Calculated properties

According to r2SCAN meta-GGA, In₂PSb (Cm) has a theoretical band gap of 0.18 eV.